Calculated properties

monoclinic HfO2 in P21/c, S on O's site next to a vacancy of O, on the O site with 3 Hf neighbours at a mean 2.08 Å and the O site with 3 Hf neighbours at a mean 2.08 Å, net spin 0 μB at charge +2 and 1 μB at charge +1, in a metastable form at charge +1 by HSE (remark: it has rearranged away from the named sites; from an extrapolated curve; such barriers missed their lab check, and real ones can be far lower) => classical e⁻ capture barrier (CCD curve crossing, q_initial = +2) 0.06 eV
β-Si3N4 in P63/m, Mg on Si's site next to interstitial H, net spin 1 μB at charge 0 and 0 μB at charge -1, in a metastable form at charge 0 by r²SCAN (remark: depends on the cell's size; such barriers missed their lab check, and real ones can be far lower) => classical hole-capture energy barrier from the crossing of the configuration-coordinate curves, initial charge -1 0.00 eV, Marcus barrier for hole capture in charge state -1 0.00 eV
Si-I, Si(i)–B(Si) pair, net spin 1 μB at charge 0 and 0 μB at charge -1 by HSE (remark: one charge is never the lowest (negative U); from an extrapolated curve; such barriers missed their lab check, and real ones can be far lower) => classical e⁻ capture barrier (CCD curve crossing, q_initial = 0) 0.01 eV, classical hole-capture energy barrier from the crossing of the configuration-coordinate curves, initial charge -1 0.38 eV
2H-AlN, Ir(Al), net spin 1 μB at charge +1 and 2 μB at charge 0 by HSE (remark: from an extrapolated curve; such barriers missed their lab check, and real ones can be far lower) => classical e⁻ capture barrier (CCD curve crossing, q_initial = +1) 2.31 eV, classical hole-capture energy barrier from the crossing of the configuration-coordinate curves, initial charge 0 0.94 eV
theta-Al2O3, N(O), on the O site with 4 Al neighbours at a mean 1.93 Å, net spin 1 μB at charge 0 and 0 μB at charge -1, in a metastable form at charge 0 by DD-r2SCAN (remark: such barriers missed their lab check, and real ones can be far lower) => classical e⁻ capture barrier (CCD curve crossing, q_initial = 0) 2.02 eV, Marcus barrier for conduction-band electron capture by the 0 charge state 1.94 eV, Marcus barrier for hole capture in charge state -1 0.28 eV
4H-CSi, V(Si)–Ti(Si) pair, on the hexagonal site of Si and the quasi-cubic site of Si, net spin 2 μB at charge 0 and 3 μB at charge -1, in a metastable form at charge 0 by DD-r2SCAN (remark: the same atoms are lower as another defect; may be a broken-symmetry spin state; the spin is unsure; the pair isn't bound at some charges; such barriers missed their lab check, and real ones can be far lower) => classical hole-capture energy barrier from the crossing of the configuration-coordinate curves, initial charge -1 0.83 eV, Marcus barrier for hole capture in charge state -1 0.85 eV
α-GaN, N(i)–Ge(Ga) pair, net spin 1 μB at charge +1 and 0 μB at charge 0 by r²SCAN (remark: the carrier changes its orbital on the way; such barriers missed their lab check, and real ones can be far lower) => classical e⁻ capture barrier (CCD curve crossing, q_initial = +1) 0.05 eV, Marcus barrier for conduction-band electron capture by the +1 charge state 0.04 eV, Marcus barrier for hole capture in charge state 0 0.10 eV
zinc blende GaP in F-43m, Ta(Ga), net spin 1 μB at charge +1 and 2 μB at charge 0 by DD-r2SCAN (remark: from an extrapolated curve; such barriers missed their lab check, and real ones can be far lower) => classical hole-capture energy barrier from the crossing of the configuration-coordinate curves, initial charge 0 1.16 eV
zinc blende SZn in F-43m, Au(Zn), net spin 2 μB at charge +1 and 1 μB at charge 0 by r²SCAN (remark: such barriers missed their lab check, and real ones can be far lower) => classical hole-capture energy barrier from the crossing of the configuration-coordinate curves, initial charge 0 0.01 eV
HfZrO4 in Pc, Cr on Hf's site, net spin 3 μB at charge -1 and 4 μB at charge -2 by r²SCAN (remark: the host also self-traps holes; such barriers missed their lab check, and real ones can be far lower) => classical hole-capture energy barrier from the crossing of the configuration-coordinate curves, initial charge -2 1.67 eV
bixbyite In2O3 in Ia-3, Mg(In), on the In site with 6 O neighbours at a mean 2.19 Å, net spin 2 μB at charge +1 and 1 μB at charge 0 by HSE (remark: the same atoms are lower as another defect; the host also self-traps holes; from an extrapolated curve; such barriers missed their lab check, and real ones can be far lower) => classical hole-capture energy barrier from the crossing of the configuration-coordinate curves, initial charge 0 0.06 eV, Marcus barrier for hole capture in charge state 0 0.09 eV
anatase TiO2 in I41/amd, N on O's site, net spin 0 μB at charge +5 and 1 μB at charge +4 by DD-r2SCAN (remark: it has rearranged away from the named sites; one charge is never the lowest (negative U); from an extrapolated curve; such barriers missed their lab check, and real ones can be far lower) => classical e⁻ capture barrier (CCD curve crossing, q_initial = +5) 0.01 eV
α-quartz SiO2 in P3221, Sn on Si's site next to interstitial H, net spin 1 μB at charge 0 and 0 μB at charge -1 by r²SCAN (remark: it has rearranged away from the named sites; the carrier changes its orbital on the way; from an extrapolated curve; such barriers missed their lab check, and real ones can be far lower) => classical hole-capture energy barrier from the crossing of the configuration-coordinate curves, initial charge -1 1.96 eV
wurtzite OZn in P6_3mc, P(O), net spin 1 μB at charge 0 and 0 μB at charge -1 by DD-r2SCAN (remark: such barriers missed their lab check, and real ones can be far lower) => classical e⁻ capture barrier (CCD curve crossing, q_initial = 0) 0.07 eV, Marcus barrier for conduction-band electron capture by the 0 charge state 0.07 eV, Marcus barrier for hole capture in charge state -1 0.95 eV
h-BN, Al(B), net spin 1 μB at charge -1 and 0 μB at charge -2 by r²SCAN (remark: one charge is never the lowest (negative U); such barriers missed their lab check, and real ones can be far lower) => classical e⁻ capture barrier (CCD curve crossing, q_initial = -1) 0.18 eV, Marcus barrier for conduction-band electron capture by the -1 charge state 0.17 eV
ZB AsGa, V(As)–C(As) pair, net spin 1 μB at charge +1 and 0 μB at charge 0 by r²SCAN (remark: one charge is never the lowest (negative U); one vibration describes it poorly; one charge would lose its carrier to a band; such barriers missed their lab check, and real ones can be far lower) => classical e⁻ capture barrier (CCD curve crossing, q_initial = +1) 0.35 eV, classical hole-capture energy barrier from the crossing of the configuration-coordinate curves, initial charge 0 0.25 eV